| Compound | Space group | Case | Method | Remark | Surface energy [J/m²] |
|---|---|---|---|---|---|
| Ga2 Ti1 Zn1(112) surface | #131 | - | DFT (r2SCAN) | - | 1.3 |
| C3 Te1 Y2(20-3) surface | #12 | - | r2SCAN+rVV10 | perhaps lowered by a distortion | 0.7 |
| Cu2 Si1 Sr1(012) surface | #59 | - | DFT (r2SCAN) | - | 0.9 |
| Ba1 Bi2 Mg2(01-11) surface | #164 | - | r2SCAN+rVV10 | - | 0.5 |
| NiAlCrGeO6 | R3 | (01-12) surface | r2SCAN+U | may be polar | 1.8 |
| Co1 P1 V1(101) surface | #62 | - | DFT (r2SCAN) | - | 2.5 |
| B2 PdIn(221) surface | - | - | DFT-LDA | - | 1.2 |
| Cs1 Hf2 S6 Ta1(0001) surface | #193 | - | DFT (r2SCAN) | - | 0.2 |
| Ca4 Fe14 O25(0001) surface | #155 | - | r2SCAN+U | may be polar | 1.2 |
| B5 Ba10 Cu1 N12(101) surface | #136 | - | DFT (r2SCAN) | may be polar | 0.7 |
| Co6GeSi | P-6m2 | (10-10) surface | DFT (r2SCAN) | - | 1.5 |
| Ca2 Mg1 Te3(100) surface | #36 | - | r2SCAN+rVV10 | - | 0.6 |
| Ir1 O4 Pd1(10-2) surface | #10 | - | DFT (r2SCAN) | - | 1.3 |
| tulameenite (FePt2Cu) | - | (100) surface plane | DFT (r2SCAN) | - | 2.1 |
| Os2GeSi | P21 | (010) surface | DFT (r2SCAN) | may be polar | 2.1 |
| B1 Pt3(010) surface | #17 | - | DFT (r2SCAN) | - | 1.6 |
| As1 In3 Se3(31-1) surface | #8 | - | r2SCAN+rVV10 | - | 0.6 |
| As3 Bi1 Ca4 Sr12 Te10(10-3) surface | #6 | - | r2SCAN+rVV10 | - | 0.5 |
| Ba1 Bi1 O6 Rb1 Te1(111) surface | #216 | - | r2SCAN+rVV10 | perhaps lowered by a distortion | 0.9 |
| In16 Pb1 S16 Se7(111) surface | #35 | - | DFT (r2SCAN) | - | 0.3 |
| tetragonal zircon bismuth vanadate(310) surface | - | - | DFT (r2SCAN) | - | 0.5 |
| Ba5 Bi2 O2(001) surface | #62 | - | r2SCAN+rVV10 | - | 0.6 |
| Al1 Ca2 Nb1 O6(10-14) surface | #146 | - | DFT (r2SCAN) | - | 1.1 |
| Tb15PdP14 | I4/m | (001) surface | DFT (r2SCAN) | - | 0.8 |